DFT results

crystal  symmetry  case  method  remark  substitution energy [eV]
Nb3In  Pm-3n  Ti substituting for In, 1 in 8  r2SCAN+rVV10  -  -0.3
BaTi2Nb2O6 (barium titanium niobium oxide)  Cmmm  F at the O position (F_O) (6-fold site), 1 in 18  SevenNet-l3i5+D3(BJ) (machine-learned potential)  -  -0.3
Sc2C  P-3m1  Na substituting for Sc, 1 in 18  r2SCAN  -  2.4
AlGa2N2As  Imm2  Mg at the Al position (Mg_Al), 1 in 5  PBEsol  doubtful: this method may have relaxed the cell to another structure than the given one  -0.4
TiCoPdGa intermetallic  I-4m2  Ge at the Ga position (Ge_Ga), 1 in 8  HSE06  -  0.5
Zr3S3Se2Te  P3m1  Ta at the Zr position (Ta_Zr) (next to 6 S), 1 in 12  r2SCAN+D3(BJ)  -  2.6
AlIn4P4Sb  I-4m2  As at the P position (As_P) (next to 4 In), 1 in 12  PBEsol  -  0.0
MgZn3Te4 (magnesium zinc telluride)  Amm2  Ag at the Zn position (Ag_Zn) (site 2 of 2), 1 in 12  r2SCAN+D3(BJ)  -  1.5
Pb8SSe6Te  Cmmm  Sb at the Se position (Sb_Se) (site 2 of 2), 1 in 12  HSE06  -  2.1
VNi14Ga intermetallic  P4/mmm  Ag at the Ni position (Ag_Ni) (site 1 of 5), 1 in 28  r2SCAN+rVV10  doubtful: it includes the strain energy of another functional's geometry  1.1
pyrite-type ruthenia  -  P at the Ru position (P_Ru), 1 in 8  r2SCAN+D3(BJ)-ATM  -  -0.5
NaHf2VF11  C2/m  Br substituting for F (site 1 of 5), 1 in 22  HSE06  -  3.9